Task: estimate the PBEsol result for orthorhombic CoAg2Cu (Ama2, #40) (ε_[010] = -1%, uniaxial).
Answer: magnetization M 0.35 μB per atom

Task: estimate the PBE result for Ni4Ge8Si (I41/a).
Answer: magnetization M 0.00 μB per atom